compound	space group	theory	result
C$_4$H$_8$Br$_4$O$_2$Sn	Pbcn	r2SCAN+rVV10	electric field gradient V$_{zz}$ at Sn -9.84 ×10²¹ V/m²; η of the EFG at Sn 0.75; electric field gradient V$_{zz}$ at O -20.3 ×10²¹ V/m²; η of the EFG at O 0.49; magnitude of C$_Q$(O) 12.5 MHz; maximum oxygen nuclear quadrupole resonance (NQR) frequency 3.61 MHz
NiIr$_2$Zn	C2/m	r²SCAN	electric field gradient V$_{zz}$ at Ni -1.39 ×10²¹ V/m²; η of the EFG at Ni 0.58; magnitude of C$_Q$(Ni) 5.43 MHz; maximum nickel nuclear quadrupole resonance (NQR) frequency 2.86 MHz; electric field gradient V$_{zz}$ at Zn -5.67 ×10²¹ V/m²; η of the EFG at Zn 0.30
Hf$_3$NiAl$_3$Si$_2$	P$\bar{6}$2m	r²SCAN	electric field gradient V$_{zz}$ at Hf 3.32 ×10²¹ V/m²; η of the EFG at Hf 0.43; magnitude of C$_Q$(Hf) 271 MHz; maximum hafnium nuclear quadrupole resonance (NQR) frequency 56.9 MHz; electric field gradient V$_{zz}$ at Ni -3.36 ×10²¹ V/m²; η of the EFG at Ni 0.00
Ti$_2$PtCu	P2$_1$/m	r²SCAN	electric field gradient V$_{zz}$ at Cu 0.31 ×10²¹ V/m²; η of the EFG at Cu 0.04; magnitude of C$_Q$(Cu) 1.66 MHz; maximum copper nuclear quadrupole resonance (NQR) frequency 0.829 MHz
NaGaH$_3$BP$_2$O$_{10}$	C2/c	r²SCAN	electric field gradient V$_{zz}$ at Na 0.30 ×10²¹ V/m²; η of the EFG at Na 0.74; magnitude of C$_Q$(Na) 0.746 MHz; maximum sodium nuclear quadrupole resonance (NQR) frequency 0.405 MHz; electric field gradient V$_{zz}$ at Ga 2.70 ×10²¹ V/m²; η of the EFG at Ga 0.80
V$_2$OF$_5$	Pc	r2SCAN+U	electric field gradient V$_{zz}$ at O -0.62 ×10²¹ V/m²; η of the EFG at O 0.45; magnitude of C$_Q$(O) 0.383 MHz; maximum oxygen nuclear quadrupole resonance (NQR) frequency 0.111 MHz
C$_8$H$_{14}$Br$_2$N$_2$O$_2$	P2$_1$/c	r2SCAN+rVV10	electric field gradient V$_{zz}$ at O -13.6 ×10²¹ V/m²; η of the EFG at O 0.50; magnitude of C$_Q$(O) 8.43 MHz; maximum oxygen nuclear quadrupole resonance (NQR) frequency 2.42 MHz; electric field gradient V$_{zz}$ at N -6.28 ×10²¹ V/m²; η of the EFG at N 0.43
PaBrCl$_4$	Pnnm	r2SCAN+rVV10	electric field gradient V$_{zz}$ at Pa 51.4 ×10²¹ V/m²; η of the EFG at Pa 0.03; electric field gradient V$_{zz}$ at Br 21.6 ×10²¹ V/m²; η of the EFG at Br 0.02; magnitude of C$_Q$(Br) 161 MHz; maximum bromine nuclear quadrupole resonance (NQR) frequency 80.4 MHz